Formula & Symmetry & Method & Remark & Calculated band-gap energy [eV] & expt. \\
\hline
AgTeOF3 & P42/n & HSE06 & - & 4.56 & - \\
CsTlTcCl6 & P-31c & HSE06 & - & 2.97 & - \\
RhSbO4 & Imma, no. 74 & HSE06 & - & 3.31 & - \\
KLiGeO3 & Cmcm, no. 63 & HSE06 & - & 5.37 & - \\
6H-ZnS & P63mc, no. 186 & HSE06 & - & 3.40 & band gap = 3.84 eV (6H) \\
InGa3Sn3 & R-3, no. 148 & r²SCAN & - & 0.00 & - \\
InHCl & I4/mmm, no. 139 & HSE06 & - & 3.47 & - \\
Rb3Co2Cl8 & R-3m, no. 166 & HSE06 & - & 0.10 & - \\
K3Pr2DyTe6 & C2/m & r2SCAN+rVV10 & 4f levels left out & 1.52 & - \\
Na4DyEr3Se8 & R-3m, no. 166 & HSE06 & 4f levels left out & 2.65 & - \\
Cr2RhTe6 & P-31m, no. 162 & r2SCAN+rVV10 & - & 0.00 & - \\
C7H8N2OS & P21/c, no. 14 & r2SCAN+rVV10 & - & 3.65 & - \\
YZrAl4 & F-43m & r²SCAN & - & 0.00 & - \\
AgCr2S4 & Fd-3m, no. 227 & HSE06 & - & 0.00 & - \\
Ba2ZnGe2OS6 & P-421m, no. 113 & HSE06 & - & 3.36 & - \\
CoRhPd2As2 & P-4m2, no. 115 & HSE06 & - & 0.00 & - \\
CuMnTaO6 & P42nm, no. 102 & HSE06 & - & 1.87 & - \\
Ba2CaPd3Bi4 & P-4m2, no. 115 & HSE06 & - & 0.00 & - \\
LaYO3 & P21/m, no. 11 & GW (G₀W₀@r2SCAN) & - & 4.58 & - \\
Cs3Sr2Cl7 & I4/mmm & HSE06 & - & 6.32 & - \\
Ba2LaPt & P4/nmm, no. 129 & r²SCAN & - & 0.00 & - \\
C4H12CoN2O6S2 & P21/c, no. 14 & r2SCAN+rVV10 & - & 1.90 & - \\
Cu5Te2S2 & C2/m, no. 12 & r²SCAN & - & 0.00 & - \\
SrLa2Se3 & Immm, no. 71 & HSE06 & - & 0.00 & - \\